Simulation summary

At the PBE0-D3(BJ)//ωB97X-D3(BJ) level, the gas-phase oxidative addition Pt(CH3)2(cod) + SiH2Cl2 → Pt(SiH2Cl)(CH3)2(cod)Cl (cod: 1,5-cyclooctadiene) (remark: the same calculation in ωB97M-V missed its lab check on activation energies; part of the path wasn't followed, so the barrier may be higher) shows a relative enthalpy ΔH of the singlet TS at 298 K (separated reactants as zero) of 87.9 kJ/mol.
At the r²SCAN-D4//ωB97X-D3(BJ) level, the gas-phase formation of HfClF₃ and BCl₂F from HfF₄ and BCl₃ via ligand exchange (remark: not checked against measurements) shows a TS enthalpy at 298 K relative to separated reactants (singlet pathway, step 1 of 2) of -13.4 kJ/mol.
According to r²SCAN-D4//ωB97X-D3(BJ), the reaction of RhCl(PF₃)₂ with SiHCl₃ to form Rh(SiCl₃)(PF₃)₂ and HCl in the gas phase (remark: not checked against measurements) has a TS enthalpy at 298 K relative to separated reactants (singlet pathway, step 1 of 2) of -62.6 kJ/mol.
According to r²SCAN-D4//ωB97X-D3(BJ), the gas-phase ligand exchange Pt(CH3)2(cod) + SiH2Cl2 → PtH(CH3)(cod) + SiHCl2CH3 (cod: 1,5-cyclooctadiene) (remark: not checked against measurements; part of the path wasn't followed, so the barrier may be higher) has a TS enthalpy at 298 K relative to separated reactants (singlet pathway, step 2 of 2) of 48.7 kJ/mol.
According to ωB97M-V//ωB97X-D3(BJ), the gas-phase ligand exchange MoO2(acac)2 + SiH3N(CH3)2 → MoO2(N(CH3)2)(acac) + SiH3OC(CH3)(CHC(CH3)(O)) (acac: acetylacetonate) (remark: not checked against measurements) has a TS enthalpy at 298 K relative to separated reactants (singlet pathway, step 1 of 2) of 64.9 kJ/mol.
According to PW6B95-D3(BJ)//ωB97X-D3(BJ), the protolysis reaction TaI₅(g) + (CH₃)₂NNH₂(g) → Ta(CH₃N(CH₃)NH)I4(g) + HI(g) (remark: the same calculation in ωB97M-V missed its lab check on activation energies) has a TS enthalpy at 298 K relative to separated reactants (singlet pathway, step 1 of 2) of -7.4 kJ/mol.
At the PW6B95-D3(BJ)//ωB97X-D3(BJ) level, vapor-phase SiHCl insertion into a bond of HfF₄ producing Hf(SiHClF)F₃ (remark: the same calculation in ωB97M-V missed its lab check on activation energies) shows a TS enthalpy at 298 K relative to separated reactants (singlet pathway, step 2 of 2) of -82.9 kJ/mol.
According to r²SCAN-D4//ωB97X-D3(BJ), the gas-phase ligand exchange SiH(CH3)3 + SiCl(CH3)3 → SiHCl(CH3)2 + Si(CH3)4 (remark: not checked against measurements) has a TS enthalpy at 298 K relative to separated reactants (singlet pathway, step 1 of 2) of 217.3 kJ/mol.
According to PW6B95-D3(BJ)//ωB97X-D3(BJ), the homogeneous gas-phase protolytic reaction between Ta(NH₂)I₄ and NH₃ producing Ta(NH₂)₂I₃ and HI (remark: the same calculation in ωB97M-V missed its lab check on activation energies) has a TS enthalpy at 298 K relative to separated reactants (singlet pathway, step 1 of 2) of 10.7 kJ/mol.
According to PBE0-D3(BJ)//ωB97X-D3(BJ), the gas-phase oxidative addition Rh(EtCp)(CO) + CH4 → RhH(EtCp)(CH3)(CO) (remark: the same calculation in ωB97M-V missed its lab check on activation energies) has a TS enthalpy at 298 K relative to separated reactants (singlet pathway, step 2 of 2) of -30.2 kJ/mol.
According to r²SCAN-D4//ωB97X-D3(BJ), the gas-phase reaction Hf(CH3O)3Cp + SiH(OSiH3)3 → HfH(CH3O)2Cp + Si(OCH3)(OSiH3)3 (second reactant: a molecular model of a hydride; surface modeled: silica) (remark: not checked against measurements; DFT didn't confirm the whole path) has a TS enthalpy at 298 K relative to separated reactants (singlet pathway, step 1 of 2) of -10.2 kJ/mol.
At the r²SCAN-D4//ωB97X-D3(BJ) level, the gas-phase ligand exchange TaH3Cp2 + AlH3 → TaH4Cp + AlH2Cp (remark: not checked against measurements; part of the path wasn't followed, so the barrier may be higher) shows a TS enthalpy at 298 K relative to separated reactants (singlet pathway, step 1 of 2) of 18.2 kJ/mol.
At the PW6B95-D3(BJ)//ωB97X-D3(BJ) level, the gas-phase silylation Pt(acac)2 + SiH₂Cl₂ → Pt(SiHCl₂)(acac) + Hacac (Hacac: acetylacetone (enol), acac: acetylacetonate) (remark: not checked against measurements) shows a TS enthalpy at 298 K relative to separated reactants (singlet pathway, step 1 of 2) of 101.5 kJ/mol.
At the ωB97M-V//ωB97X-D3(BJ) level, the gas-phase ligand exchange Sc(Me-amd)Cp2 + Si2H6 → ScHCp2 + CH3NC(CH3)N(CH3)SiH2SiH3 (Me-amd: N,N'-dimethylacetamidinate) (remark: not checked against measurements) shows a TS enthalpy at 298 K relative to separated reactants (singlet pathway, step 1 of 2) of 44.1 kJ/mol.
At the PBE0-D3(BJ)//ωB97X-D3(BJ) level, the gas-phase formation of TaBr₄Cl and BBrCl₂ from TaBr₅ and BCl₃ via ligand exchange (remark: not checked against measurements) shows a TS enthalpy at 298 K relative to separated reactants (singlet pathway, step 1 of 2) of -0.5 kJ/mol.
According to PW6B95-D3(BJ)//ωB97X-D3(BJ), the gas-phase reaction Ru(EtCp)(dmpd) + Si(NH2)4 → Ru(EtCp)(NH2) + Si(NH2)3(CH(C(CH2)(CH3))2) (second reactant: a molecular model of an amino group; surface modeled: silicon nitride; dmpd: 2,4-dimethylpentadienyl) (remark: not checked against measurements; another of the model's groups binds in the highest saddle, which may lie too low) has a TS enthalpy at 298 K relative to separated reactants (singlet pathway, step 1 of 2) of 194.7 kJ/mol.